HSE predicts that vanadium fluorophosphate in P-1 has a theoretical band-gap energy of 2.84 eV.

HSE gives Li3GaAl2O6 in C2/m a theoretical band-gap energy of 7.19 eV.

r2SCAN+rVV10 gives RbNaTl2Br8 in I-4 a theoretical band-gap energy of 1.84 eV.

r²SCAN gives Ca2Ni5Zn5 in Pmmm a theoretical band-gap energy of 0.00 eV.